Ni-substituting Al at the [001] symmetric tilt Σ5 (310) grain boundary in CsCl-type NiAl, segregation site: Ni, 1.2 Å from the GB plane, GB area per antisite atom 0.78 nm² by r2SCAN (remark: not checked against measurements) -> bulk-to-segregation-site energy difference for the solute, substitutional in bulk NiAl as reference (negative = exothermic segregation) -0.93 eV